Simulation summary

| formula | system | functional | result |
|---|---|---|---|
| the transition state of the gas-phase oxidative addition MoCp2 + GeH4 → MoH(GeH3)Cp2 | triplet path | ωB97X-D3(BJ) | Ge-H distance (breaking bond) 1.67 Å; Ge-H Mayer bond order (breaking bond) 0.56; Mo-Ge distance (forming bond) 2.82 Å; Mo-Ge Mayer bond order (forming bond) 0.45; Mo-H distance (forming bond) 1.93 Å; Mo-H Mayer bond order (forming bond) 0.37 |
| transition state for the gas-phase protolysis reaction GeH₂I₂ + HI → GeHI₃ + H₂ | on the singlet surface | ωB97X-D3(BJ) | Ge-H distance (breaking bond) 1.79 Å; Ge-H Mayer bond order (breaking bond) 0.37; H-I distance (breaking bond) 2.11 Å; H-I Mayer bond order (breaking bond) 0.27; Ge-I distance (forming bond) 2.95 Å; Ge-I Mayer bond order (forming bond) 0.58 |
| transition state for the gas-phase protolysis reaction GeHF₃ + HF → GeF₄ + H₂ | on the singlet surface | ωB97X-D3(BJ) | Ge-H distance (breaking bond) 1.77 Å; Ge-H Mayer bond order (breaking bond) 0.48; H-F distance (breaking bond) 1.23 Å; H-F Mayer bond order (breaking bond) 0.34; Ge-F distance (forming bond) 1.93 Å; Ge-F Mayer bond order (forming bond) 0.58 |